When Zr<sub>3</sub>Nb<sub>3</sub>N<sub>4</sub> [R32, #155] is calculated with HSE06, the density of states within about 0.2 eV of the Fermi level is 0.381 states/eV per atom.
We ran r2SCAN+D3(BJ)-ATM on Mg3Zn4O7 [R3m] (+3% biaxial strain in the (0001) plane, other dimensions held) and found that its computed smallest direct gap is 1.667 eV.